DFT results

crystal; space group; system; functional; remark; result
corundum-type gallium oxide; -; point defect Pd_{Ga}; HSE06; this charge state isn't settled; "nearest-neighbour Pd–O distance, charge state +2 1.92 Å; off-center displacement of Pd (charge state +2) 0.18 Å; nearest-neighbour Pd–O distance, charge state +1 1.97 Å; off-center displacement of Pd (charge state +1) 0.16 Å; nearest-neighbour Pd–O distance, charge state 0 1.99 Å; off-center displacement of Pd (charge state 0) 0.09 Å"
bixbyite yttrium oxide; -; point defect Pd_{i}; HSE06; -; nearest-neighbour Pd–O distance, charge state -3 2.46 Å
monoclinic hafnium oxide; P2_1/c; point defect Pd_{Hf}; DD-RSH-CAM; -; "nearest-neighbour Pd–O distance, charge state 0 1.91 Å; off-center displacement of Pd (charge state 0) 0.29 Å; nearest-neighbour Pd–O distance, charge state -1 1.95 Å; off-center displacement of Pd (charge state -1) 0.30 Å; nearest-neighbour Pd–O distance, charge state -2 1.95 Å; off-center displacement of Pd (charge state -2) 0.78 Å"